Computed values

TlAuS(010) surface in Pmma, orthorhombic was studied in DFT-r2SCAN, where its E_surf equals 0.2 J/m^2.

Within DFT-PBEsol, MoTc₂Si(103) surface in P4/mmm, tetragonal is found to have an E_surf of 2.6 J/m^2.